Simulation summary

crystal & space group & method & reflectance at a wavelength of 450 nm [%] & reflectance at a wavelength of 550 nm [%] & reflectance at a wavelength of 633 nm [%] & reflectance at a wavelength of 650 nm [%] \\
\hline
cubic InAgScLi & F-43m, cubic & DFT (r2SCAN) & 41 & 48 & 49 & 50 \\